Compound	System	Theory	Remark	C_Q(¹⁷O) [MHz]
amorphous In-Ga-Zn-O (In:Ga:Zn = 1:4:1)	O atom (bonded to 2 In and 1 Ga at 1.86 to 2.16 Å), defect-free, quenched sample 7	LAK on r²SCAN geometries	such values missed their lab check; a learned potential made the glass	5.11